Calculated properties

HSE06 gives the Fe-Ni-Pd compound Fe12NiPd3 [Pm-3m, no. 221] a computed energy gap of 0.00 eV.

PBEsol gives HfNi3Si4 (hafnium nickel silicide) [Pm, no. 6] (-3% biaxial strain in the (010) plane) a DOS near E_F (about ±0.2 eV) of 0.425 states/eV per atom, an energy relative to the unstrained structure of 20.49 meV/atom and a mean in-plane stress σ_∥ (positive = tensile) of -8.121 GPa.